Computed values

[DFT (r2SCAN)] (2 1 1)-oriented antiperovskite CInTi3 surface (space group Pm-3m): surface formation energy = 2.49 J/m²
[DFT (r2SCAN)] (1 1 2)-oriented ordered Ga0.5Al0.5Sb surface (space group P-4m2): surface formation energy = 0.61 J/m²
[DFT (r2SCAN)] (10-10)-oriented Ga2LaMg3 surface (space group P6/mmm): surface formation energy = 0.85 J/m²
[DFT (r2SCAN)] (0 0 1)-oriented Br4Li2Sr surface (space group Pnma): surface formation energy = 0.16 J/m²
[DFT (r2SCAN)] (11-21)-oriented InPrPt surface (space group P-62m): surface formation energy = 1.05 J/m²
[DFT (r2SCAN)] (0 0 1)-oriented Au2BaSr2 surface (space group P21/m): surface formation energy = 0.49 J/m²
[DFT (r2SCAN)] Pr2O2(CO3) (space group Fmm2), (100) surface: surface formation energy = 1.04 J/m²
[DFT (r2SCAN)] (10-11)-oriented Lu2O6U surface (space group P321) (remark: may be polar): surface formation energy = 1.05 J/m²
[DFT (r2SCAN)] NaNbO2 (space group P63/mmc), (0001) surface (remark: may be polar): surface formation energy = 1.92 J/m²
[DFT (r2SCAN)] (2 0 1)-oriented C4Nb2Ti3 surface (space group C2/m): surface formation energy = 2.55 J/m²
[r2SCAN+rVV10] (2 1 2)-oriented In4PrRh surface (space group Pmma): surface formation energy = 1.09 J/m²
[r2SCAN+rVV10] (1 0 0)-oriented Cu2S3 surface (space group Fdd2): surface formation energy = 0.37 J/m²
[r2SCAN+rVV10] (0 1 0)-oriented O12SnV4 surface (space group P-1): surface formation energy = 0.63 J/m²
[DFT (r2SCAN)] orthorhombic NaTaO3 (space group Pnma), (010) surface (remark: may be polar): surface formation energy = 1.79 J/m²
[DFT (r2SCAN)] (1 1 0)-oriented Al4ScV2 surface (space group I4/mmm): surface formation energy = 1.78 J/m²
[DFT (r2SCAN)] (0 0 1)-oriented Ge4ScTi surface (space group Amm2): surface formation energy = 1.36 J/m²
[DFT (r2SCAN)] (0 1 0)-oriented Mo3O12Rb2Th surface (space group C2/c): surface formation energy = 0.30 J/m²
[r2SCAN+rVV10] (1 0 0)-oriented Cd2In9Na3 surface (space group Immm): surface formation energy = 0.62 J/m²
[DFT (r2SCAN)] (1 0 0)-oriented spinel MgO4Rh2 surface (space group Fd-3m) (remark: may be polar): surface formation energy = 1.93 J/m²
[DFT (r2SCAN)] (10-14)-oriented Fe3Si2V surface (space group P-3m1): surface formation energy = 2.12 J/m²
[r2SCAN+rVV10] (0001)-oriented shandite-type Ni3S2Tl2 surface: surface formation energy = 0.56 J/m²
[DFT (r2SCAN)] (0 0 1)-oriented CaRh5Sc4 surface (space group P4/mmm): surface formation energy = 1.15 J/m²
[r2SCAN+U+rVV10] (21-31)-oriented Nb3O6Ti surface (space group R-3): surface formation energy = 1.35 J/m²
[r2SCAN+rVV10] (01-18)-oriented N3Y4 surface (space group R-3m): surface formation energy = 1.28 J/m²
[r2SCAN+rVV10] NaNdBr4 (space group P-1), (101) surface: surface formation energy = 0.32 J/m²
[DFT (r2SCAN)] (1 3 -3)-oriented S2SeZn3 surface (space group Cc): surface formation energy = 0.50 J/m²
[DFT (r2SCAN)] (1 3 1)-oriented Hf4N6Zr surface (space group C2/m): surface formation energy = 1.42 J/m²
[DFT (r2SCAN)] (2 3 0)-oriented InMg2N4P surface (space group Pmn21): surface formation energy = 1.60 J/m²
[DFT (r2SCAN)] HgCdSeS (space group R3m), (10-14) surface: surface formation energy = 0.33 J/m²
[r2SCAN+rVV10] Sc2BiSe (space group P63/mmc), (10-10) surface: surface formation energy = 0.91 J/m²
[DFT (r2SCAN)] (1 1 0)-oriented HfMoNb2 surface (space group Immm): surface formation energy = 2.49 J/m²
[DFT (r2SCAN)] (0 0 1)-oriented aluminum vanadate surface (space group P-1): surface formation energy = 0.73 J/m²